Calculated properties

PbSr₂S₃ (space group P3̄m1, trigonal) was studied in an optimally tuned hybrid (PBE-based), where its tuned share of exact exchange at short range equals 37.3 % and its spread of the Wannier function that it's tuned on equals 2.27 Å².